First-principles data

r2SCAN+rVV10 run on C16TeS2 (P-1), (001) surface finished: γ_surf = 0.18 J m-2
r2SCAN run on AlCuLa₂O₆ (#155), (011̄8) surface finished: γ_surf = 1.38 J m-2